At the DFT-r2SCAN level, PtCd in Pmma shows a formation energy of -0.37 eV per atom.
At the DFT-r2SCAN level, Mo3Au2N2 in #194 shows a formation energy of -0.20 eV per atom.
At the DFT-r2SCAN level, Ta4Ni3IrPt4 in #6 shows a formation energy of -0.60 eV per atom.
At the DFT-r2SCAN level, TiO2 in #12 shows a formation energy of -3.31 eV per atom. Measurements on TiO2 (phase not stated) find a formation enthalpy of -944 kJ/mol (298 K).
At the DFT-r2SCAN level, Co5Pt4Ga3 in #12 shows a formation energy of -0.28 eV per atom.
At the r2SCAN+rVV10 level, Cd2ZnS3 in #36 shows a formation energy of -0.85 eV per atom.
At the DFT-r2SCAN level, BaPa3N3Te in #129 shows a formation energy of -1.55 eV per atom.
At the DFT-r2SCAN level, Cu3WAsSe3 in #28 shows a formation energy of -0.29 eV per atom.
According to DFT-HSE06, Cu2Pa4O11 in #15 has a formation energy of -3.16 eV per atom.
At the DFT-r2SCAN level, Ti4Au2C3 in #164 shows a formation energy of -0.82 eV per atom.
At the r2SCANh level, Ag23PbCdO4(PO4)7 in #1 shows a formation energy of -1.17 eV per atom.
At the DFT-HSE06 level, Ag2HgGeSeS3 in Cm shows a formation energy of -0.30 eV per atom.
At the r2SCAN+rVV10 level, Hg5Cd12SnSe6S12 in #8 shows a formation energy of -0.57 eV per atom.
According to r2SCAN+rVV10, In2AlN3 in #119 has a formation energy of -0.59 eV per atom.
At the DFT-r2SCAN level, Ta3Cd in #12 shows a formation energy of 0.05 eV per atom.
According to DFT-r2SCAN, NiCu5Ge2 in #123 has a formation energy of 0.00 eV per atom.
According to r2SCANh, Ba6SrZnSn8O24 in #38 has a formation energy of -2.33 eV per atom.
At the DFT-r2SCAN level, Bi7As9O24 in #1 shows a formation energy of -1.33 eV per atom.
At the DFT-r2SCAN level, Y2HfN3 in #164 shows a formation energy of -1.97 eV per atom.
At the DFT-r2SCAN level, Mo3ZnSi5 in #154 shows a formation energy of -0.35 eV per atom.
According to DFT-r2SCAN, Cs4Li4Cu2Ga2Se5S3 in C2 has a formation energy of -1.19 eV per atom.
At the DFT-r2SCAN level, PdPtBi2 in #63 shows a formation energy of -0.15 eV per atom.
At the DFT-r2SCAN level, Ca6HgI12 in #148 shows a formation energy of -1.73 eV per atom.
At the rev-vdW-DF2 level, Tl2SrS2 in R-3m shows a formation energy of -1.14 eV per atom.
According to DFT-r2SCAN, TiWC2 in #194 has a formation energy of -0.60 eV per atom.
At the DFT-r2SCAN level, Rb3MgRh3Sn3O14 in #1 shows a formation energy of -1.62 eV per atom.
At the r2SCAN+rVV10 level, PbHfGe4O12 in #12 shows a formation energy of -2.08 eV per atom.
According to DFT-r2SCAN, Na2BiNbO6 in #146 has a formation energy of -1.97 eV per atom.
At the DFT-r2SCAN level, Ba32Y15AgO48F16 in #8 shows a formation energy of -3.40 eV per atom.
At the DFT-r2SCAN level, Mg3Co2 in P4132 shows a formation energy of 0.10 eV per atom.
At the DFT-r2SCAN level, La2MnHfW6O24 in #1 shows a formation energy of -2.67 eV per atom.
At the DFT-HSE06 level, Ca2P2Se6 in #14 shows a formation energy of -1.01 eV per atom.